Simulation summary

crystal & space group & system & functional & remark & result \\
\hline
CuPN₂ & I4̄2d, No. 122 & under biaxial strain of -2.4% in the (110) plane & DFT-r2SCAN & - & energy relative to the unstrained cell 15.17 meV/atom; mean in-plane stress, positive in tension -10.78 GPa \\
TiSi₃C₄ & Pmm2, No. 25 & under biaxial strain of +0.5% in the (001) plane & DFT-PBEsol & without LO-TO splitting & top optical phonon 823 cm⁻¹ \\